First-principles data

Mg2Ni2OF6 in Fd-3m
functional: r2SCAN
net spin moment: 0.00 μB per atom

elemental manganese (Mn) in Im-3m, under 6 GPa pressure
functional: r2SCAN
remark: doubtful
net spin moment: 1.21 μB per atom